At the RPBE//rev-vdW-DF2 level, dissociation of surface-bound cyclo[C(CH2CH3)(SiCl)CHCHCHCH] into cyclo[C(CH2CH3)(Si)CHCHCHCH]* and Cl* on CoSi2(111) terminated by Si (remark: the saddle has no imaginary mode on a rigid slab; a lower path, on which other bonds change too, may exist; the barrier may be too low, as DFT didn't follow the whole path) shows an activation energy (Ea) relative to the adsorbed reactant state of 0.97 eV.